Calculated properties

A Zn atom (bonded to 5 O; to 4 O without the defect; 2.91 Å from the defect) at an O vacancy (charge +2; the missing O was bonded to 4 Zn; nearest metals Zn at 1.7 Å, Zn at 2.4 Å, Zn at 2.7 Å, Zn at 2.9 Å and In at 3.1 Å) in amorphous indium zinc oxide with an atomic In:Zn ratio of 1:5 was studied in LAK on r²SCAN geometries (remark: such values missed their lab check; a learned potential made the glass; includes a lasting rearrangement of the glass), where its ⁶⁷Zn quadrupolar coupling constant C_Q equals 14.7 MHz.
A Zn atom (bonded to 4 O at 1.88 to 2.07 Å) in amorphous gallium zinc oxide with an atomic Ga:Zn ratio of 1:1 (defect-free, quenched sample 3) was studied in HSE06 on r²SCAN geometries (remark: such values missed their lab check; a learned potential made the glass), where its ⁶⁷Zn quadrupolar coupling constant C_Q equals 24.4 MHz.
Within HSE06 on r²SCAN geometries, a Zn atom (bonded to 4 O; 2.48 Å from the defect) at interstitial H (charge +1; as a hydroxyl; nearest metals Zn at 2.3 Å, Zn at 2.5 Å, In at 2.8 Å, In at 2.8 Å and In at 3.0 Å) in amorphous indium zinc oxide with an atomic In:Zn ratio of 1:3 (remark: such values missed their lab check; a learned potential made the glass; includes a lasting rearrangement of the glass) is found to have a ⁶⁷Zn quadrupolar coupling constant C_Q of -20.8 MHz.
Within LAK on r²SCAN geometries, a Zn atom (bonded to 5 O; to 4 O without the defect; 2.70 Å from the defect) at interstitial H (charge -1; as H on metal; nearest metals Zn at 1.6 Å, In at 2.0 Å, Zn at 2.7 Å, Zn at 2.8 Å and Zn at 3.1 Å) in amorphous In-Ga-Zn oxide (In:Ga:Zn = 4:2:3) (remark: such values missed their lab check; a learned potential made the glass; usually not the lowest form at this charge; includes a lasting rearrangement of the glass) is found to have a ⁶⁷Zn quadrupolar coupling constant C_Q of 20.1 MHz.
Within HSE06 on r²SCAN geometries, a Zn atom (bonded to 5 O; 2.91 Å from the defect) at interstitial H (charge +1; as a hydroxyl; nearest metals In at 2.5 Å, Ga at 2.6 Å, Zn at 2.6 Å, In at 2.6 Å and In at 2.7 Å) in amorphous In-Ga-Zn oxide (In:Ga:Zn = 3:1:1) (remark: such values missed their lab check; a learned potential made the glass; the sign means little, as η is near 1) is found to have a ⁶⁷Zn quadrupolar coupling constant C_Q of 10.3 MHz.
Within HSE06 on r²SCAN geometries, a Zn atom (bonded to 4 O at 1.88 to 2.01 Å) in a-In–Ga–Zn–O with cation ratio In:Ga:Zn = 2:1:2 (defect-free, quenched sample 6) (remark: such values missed their lab check; a learned potential made the glass) is found to have a ⁶⁷Zn quadrupolar coupling constant C_Q of -18.6 MHz.
A Zn atom (with a share of the trapped electrons; neighbours O at 1.94, 1.99 and 2.00 Å; nearest metal In at 2.82 Å; 3.69 Å from the defect) at interstitial H (charge -1; as a hydroxyl; nearest metals Ga at 2.5 Å, In at 2.7 Å, In at 2.8 Å, In at 3.0 Å and Ga at 3.0 Å) in a-In–Ga–Zn–O with cation ratio In:Ga:Zn = 2:3:1 was studied in LAK on r²SCAN geometries (remark: such values missed their lab check; a learned potential made the glass; it may ionize in a larger cell; metals trap two of the electrons, and in HSE06 such forms are almost never as stable as charge +1), where its ⁶⁷Zn quadrupolar coupling constant C_Q equals 23.7 MHz and its EFG asymmetry parameter η equals 0.55.
A Zn atom (bonded to 4 O; 3.96 Å from the defect) at an O vacancy holding one H (charge -1; as H on metal; the missing O was bonded to 1 Ga and 3 Zn; nearest metals Ga at 1.7 Å, Zn at 1.9 Å, Zn at 2.1 Å, Zn at 2.3 Å and Ga at 3.5 Å) in amorphous gallium zinc oxide with an atomic Ga:Zn ratio of 1:2 was studied in r2SCAN (remark: such values missed their lab check; a learned potential made the glass; metals trap two of the electrons, and in HSE06 such forms are almost never as stable as charge +1), where its ⁶⁷Zn quadrupolar coupling constant C_Q equals 15.2 MHz and its EFG asymmetry parameter η equals 0.56.